r2SCAN run on amorphous InGaZnO4, 12 O atoms (those within 4 Å of the defect) at an O vacancy (charge 0; the missing O was bonded to 1 In, 1 Ga and 1 Zn; nearest metals Ga at 1.7 Å, Zn at 1.8 Å, In at 2.4 Å, Zn at 3.2 Å and In at 3.4 Å) (remark: not checked against measurements; a learned potential made the glass) finished: mean initial-state O 1s binding-energy shift (relative to the same atoms without the defect) = 0.06 eV